When the (01-12) surface of Ta2NiBa3O9 in P-3m1 is calculated with r2SCAN meta-GGA, the ionization energy is 5.19 eV.